Simulation summary

We ran r2SCAN+rVV10 on lone zinc atom on a free-standing one-layer 1T-TiS<sub>2</sub> membrane with two S vacancies, one in each face and as near each other as possible (remark: this method missed its lab check; the empty opening is metastable) and found that its binding energy (at its deepest site, against the free atom, positive if bound) is 1.14 eV, its energy relative to the free atom (at the transition state for passing through) is -0.19 eV, its energy relative to bulk Zn (at its deepest site) is 0.55 eV, its energy relative to bulk Zn (at the transition state for passing through) is 1.50 eV, its energy relative to an adatom on the pristine sheet (at its deepest site) is 0.00 eV and its energy relative to an adatom on the pristine sheet (at the transition state for passing through) is 0.95 eV.
When a surface Si atom (bonded to 3 Si, and to C of the adsorbate; 0.5 Å below the adsorbate-free surface's top heavy atom) beside intact adsorbed W(CO)6 on clean Si(100)-p(2×2) surface with asymmetric dimers (surface concentration Γ = 0.85 nm⁻²) is calculated with r2SCAN on r2SCAN+rVV10 geometries (remark: at best metastable, as a reacted form is lower), the Bader charge of Si (ground state) is 0.46 e and the Bader charge of Si (with the core hole, counting its charge) is -0.86 e.
When a Na interstitial defect (Na<sub>i</sub>) in wurtzite cadmium monosulfide (chemical potentials referenced to the elemental phases) is calculated with r2SCAN+rVV10 with HSE06 band edges (remark: a lower state may be missing; not checked against measurements), the formation energy with Fermi level in mid gap is -1.43 eV and the most stable charge with Fermi level in mid gap is 1 e.
We ran r2SCAN + defect scattering theory on the Cu self-interstitial (Cu<sub>i</sub>) in CuAl in #12 (cell_angle_beta 125) (remark: not checked against measurements) and found that its residual resistivity in the dilute limit (averaged over directions) is 2.63 μΩ cm per at.%, its residual resistivity in the dilute limit (along a) is 2.89 μΩ cm per at.%, its residual resistivity in the dilute limit (along b) is 2.30 μΩ cm per at.% and its residual resistivity in the dilute limit (along c) is 2.63 μΩ cm per at.%.